Formula & Symmetry & System & Functional & ΔE$_f$ [eV] \\
\hline
TiSiC$_2$ & P$\bar{4}$m2 & neutral antisite titanium on the silicon sublattice, relative to the pure elements, supercell of 32 atoms & r²SCAN & 0.18 \\
barium niobium titanium oxide (Ba$_3$NbTi$_2$O$_9$) & P$\bar{3}$m1 & neutral antisite niobium on the titanium sublattice, relative to the pure elements, supercell of 30 atoms & PBEsol & 1.31 \\